HSE06@PBE predicts that a 2D sheet of Bi2 Sb4 Te9 has an IP of 5.3 eV.